DFT results

r2SCAN+rVV10 run on CuIrSr2 (space group R3m, #160) finished: CIELAB lightness = 70, CIELAB a* = 5, CIELAB b* = -3, chroma in the CIE L*a*b* colour space = 6
DFT (r2SCAN) run on AuTa5 (space group Cmmm, #65) finished: C11 = 256 GPa, C12 = 186 GPa, C13 = 191 GPa, C22 = 320 GPa, C23 = 134 GPa, C33 = 286 GPa
DFT (r2SCAN) run on GePd3Sc4 (space group R-3m, #166) finished: Sc–Pd nearest-neighbor distance = 2.84 Å, Sc–Ge nearest-neighbor distance = 2.87 Å
r2SCAN+rVV10 run on Ag4BrI3 (space group I-42m, #121) finished: modulus of rigidity = 3.3 GPa, Young's modulus = 9.5 GPa, Poisson's ratio (μ) = 0.45, D_calc = 5.56 g/cc, bulk modulus = 32.9 GPa, universal anisotropy index A^U = 2.2
DFT (r2SCAN) run on Al2AuBaMg (space group Imm2, #44) finished: Au–Al nearest-neighbor distance = 2.64 Å, Mg–Au nearest-neighbor distance = 2.71 Å, Ba–Al nearest-neighbor distance = 3.51 Å
r2SCAN+rVV10 run on CdSnSbP (space group Cc) finished: B/G = 2.19, speed of sound (longitudinal) = 4.03 km s⁻¹, shear sound velocity = 2.14 km s⁻¹, average acoustic velocity = 2.39 km s⁻¹, ΘD = 231 K, κ_min = 0.49 W/m·K
DFT (r2SCAN) run on Ag2GaS4Y (space group P1, #1) finished: effective mass mn* for electrons 14° away from [101] = 0.31 m_0, effective mass mn* for electrons 18° away from [11−1] = 0.33 m_0, effective mass mn* for electrons 25° away from [011] = 0.37 m_0
DFT (r2SCAN) run on Cu5Sn (space group Cmmm) finished: PDOS(EF) of copper 3d orbitals per eV per atom of Cu = 0.090, PDOS(EF) of tin 5s orbitals per eV per atom of Sn = 0.073, PDOS(EF) of tin 5p orbitals per eV per atom of Sn = 0.48
r2SCAN+rVV10 run on I6In2NpTl (space group R3, #146) finished: m*_DOS (electrons) = 18 m_0, effective density of states in the conduction band at room temperature = 1.9e+21 per cm³, CB1–CB2 separation within the CBM spin channel = 0.04 eV, opposite-spin CB edge relative to the overall CB minimum = 0.76 eV, mh* = 2.4 m_0, density of states effective mass of holes = 1.9 m_0
r2SCAN+rVV10 run on stibnite S3Sb2 finished: energy separation ΔE to the next valence band = 0.00 eV
r2SCAN+rVV10 run on Bi3La8SeTe4 (space group R-3m, #166) finished: PDOS(EF) of selenium 4p orbitals per eV per atom of Se = 0.035
DFT (r2SCAN) run on AlBeLa3S7 (space group P63, #173) finished: number of 5d electrons per lanthanum atom in filled states = 1.7, number of 4f electrons per lanthanum atom in filled states = 0.2, barycentre of the filled part of the La 4f band referenced to the valence band edge Ev = -1.37 eV, number of 3p electrons per aluminum atom in filled states = 1.7, number of 3p electrons per sulfur atom in filled states = 4.7, barycentre of the filled part of the S 3p band referenced to the valence band edge Ev = -2.03 eV
r2SCAN + spin-orbit coupling run on natisite-type Li2O5SiTi finished: spin splitting of the valence band = 0.00 meV, coefficient α of the SOC-induced valence-band spin splitting = 0.00 eV Å, spin splitting of the conduction band = 0.00 meV, linear spin-splitting coefficient of the conduction band = 0.00 eV Å
DFT (r2SCAN) run on Ag4RhZn5 (space group P4/mmm, #123) finished: modulus of rigidity = 39.7 GPa, Young's modulus = 107 GPa, Poisson's ratio (μ) = 0.35, D_calc = 9.49 g/cc, bulk modulus = 116 GPa, universal anisotropy index A^U = 2.7
r2SCAN+rVV10 run on SbP2O6F2 (space group P-3) finished: unsigned on-site spin magnetic moment (Sb, w/ SOC) = 0.19 μ_B
r2SCAN+U run on CaF5Mn (space group C2/c, #15) finished: energy separation to the next valence band of the same spin = 1.52 eV